chiolite Na5Al3F14 / r²SCAN / CBM effective mass: 0.57 m0
La2AgSn (space group P4/mmm) / r²SCAN / heat of formation: -0.57 eV/atom